Computed values

Mn2FeAl5 intermetallic (space group Amm2, #38) by HSE (remark: doubtful: it includes the strain energy of another functional's geometry) => ΔE_f -0.05 eV per atom
FeCo2S4 (space group C2/m) by SevenNet-l3i5 (machine-learned potential) => ΔE_f -0.42 eV per atom
scandium lead telluride Sc4PbTe3 (space group Pm-3m, #221) by HSE (remark: doubtful: it includes the strain energy of another functional's geometry) => ΔE_f -1.10 eV per atom
Sr2Zn3Ga4Si (space group P-4m2) by mBEEF (remark: doubtful: it includes the strain energy of another functional's geometry) => ΔE_f -0.34 eV per atom